First-principles data

| formula | symmetry | method | remark | highest-frequency Γ mode without LO–TO splitting [cm^-1] |
|---|---|---|---|---|
| Y₂ScAlN₄ | Pmm2 | PET-OMat-S (machine-learned potential) | without LO-TO splitting | 630 |